Simulation summary

r2SCAN run on bcc W, -2.25% uniaxial strain along [111], other dimensions held (remark: doubtful) finished: energy relative to the unstrained cell = 15.43 meV/atom
SevenNet-0 (machine-learned potential) run on tetragonal Ba₂CaRuSe₆ (space group I4/m), +1.2% biaxial strain in the (001) plane finished: energy relative to the unstrained cell = 2.442 meV/atom, mean in-plane stress, positive in tension = 1.125 GPa
EAM (force field) run on L12 TaCo₃, +3% uniaxial strain along [111], other dimensions held finished: energy relative to the unstrained cell = 12.55 meV/atom, uniaxial stress, positive in tension = 10.62 GPa
r2SCAN run on CaRhO6Br (space group P312), -1.2% biaxial strain in the (0001) plane finished: energy relative to the unstrained cell = 3.950 meV/atom, mean in-plane stress, positive in tension = -4.035 GPa
SevenNet-l3i5 (machine-learned potential) run on orthorhombic Ta₃WAl₁₂ (space group Immm), +3% biaxial strain in the (001) plane, other dimensions held finished: energy relative to the unstrained cell = 25.05 meV/atom, mean in-plane stress, positive in tension = 7.882 GPa
PBEsol run on monoclinic InGa₂AlAs₄ (space group Pm), -1.5% uniaxial strain along [100] finished: energy relative to the unstrained cell = 1.683 meV/atom, uniaxial stress, positive in tension = -1.434 GPa
PET-OMAD-S (machine-learned potential) run on cubic perovskite KTaO₃, +2.25% shear strain between [110] and [001] finished: energy relative to the unstrained cell = 1.853 meV/atom, shear stress = 2.093 GPa
r2SCAN+D3(BJ) run on monoclinic ordered Al₀.₂₅In₀.₇₅Br₃ (space group C2), +0.8% biaxial strain in the (100) plane finished: energy relative to the unstrained cell = 0.585 meV/atom, mean in-plane stress, positive in tension = 0.438 GPa
GFN1-xTB (tight binding) run on trigonal B₅AlP₅As (space group P3m1), +1.5% uniaxial strain along [11-20] finished: energy relative to the unstrained cell = 2.373 meV/atom, uniaxial stress, positive in tension = 3.682 GPa
rev-vdW-DF2 run on trigonal AgGaP₂Se₆ (space group P3̄1c), +0.5% biaxial strain in the (0001) plane finished: energy relative to the unstrained cell = 0.370 meV/atom, mean in-plane stress, positive in tension = 0.569 GPa
PBEsol run on monoclinic BaAs₂O₆ (space group C2/c), +0.75% uniaxial strain along [001] finished: energy relative to the unstrained cell = 0.263 meV/atom, uniaxial stress, positive in tension = 0.947 GPa
rev-vdW-DF2 run on rhombohedral Bi₃SbS₂Te₄ (space group R3m), -2.4% biaxial strain in the (0001) plane finished: energy relative to the unstrained cell = 8.572 meV/atom, mean in-plane stress, positive in tension = -1.877 GPa